First-principles data

Q: What does DFT (LDA) give for SrLa2 (I4/mmm)?
A: The electronic DOS in a window of about ±0.2 eV centered on the Fermi energy is 1.069 states/eV per atom and the average band velocity magnitude at EF is 3.010 10⁵ m/s.

Q: What does hybrid DFT (HSE06) give for NbTaCo (Imma) (cell parameters taken from NbTaV) (remark: without LO-TO splitting)?
A: The top zone-centre optical mode is 298 cm⁻¹.